{"compound": "amorphous InGaZnO4 of low density (5.53 g/cm³)", "system": "O atom (of a hydroxyl; neighbours Zn at 2.05 Å (which has 4 O), In at 2.16 Å (6 O), In at 2.57 Å (6 O); H at 0.968 Å; 0.97 Å from the defect) at interstitial H (charge +1; as a hydroxyl; nearest metals Zn at 2.4 Å, In at 2.6 Å, In at 2.7 Å, Ga at 2.9 Å and In at 3.4 Å)", "method": "r2SCAN ΔSCF", "remark": "a learned potential made the glass; includes a lasting rearrangement of the glass; without the cell's charged background, about 0.2 eV higher per unit of positive charge", "O 1s core-level binding energy shift relative to the O average in the defect-free film [eV]": 1.05}